Computed values

Co-Ni-Cu compound CoNi3Cu4 in R3m | DFT-r2SCAN | net magnetic moment 0.4 μB per atom
NiAsO4 in I41md | TM | net magnetic moment 0.2 μB per atom
SrMn2SiGe in Cmcm | DFT-r2SCAN | net magnetic moment 1.6 μB per atom
VNbO4 (vanadium niobium oxide) in I41/a, (001) face, slab thickness = 12.6 Å | r2SCAN+D3(BJ)-ATM | net magnetic moment 0.3 μB per atom
CdI2-type VBr2 in P-3m1, sheet, 4 layers | r2SCAN+D3(BJ) (remark: not the ground state) | net magnetic moment 1.0 μB per atom
RhCo3Pt, (11-20) film, about 8 Å thick, with Ir for the outermost Rh | DFT-PBEsol | net magnetic moment 1.2 μB per atom
Ti-Fe-Rh compound TiFe2Rh, film with its surfaces parallel to the (110) planes, thickness of about 8 Å, with substitution of the outermost Fe by Os | DFT-r2SCAN | net magnetic moment 0.8 μB per atom
Sc-Co-Ga compound Sc2CoGa in Fm-3m, (110) face, slab thickness = 9.0 Å | DFT-r2SCAN (remark: not the ground state) | net magnetic moment 0.1 μB per atom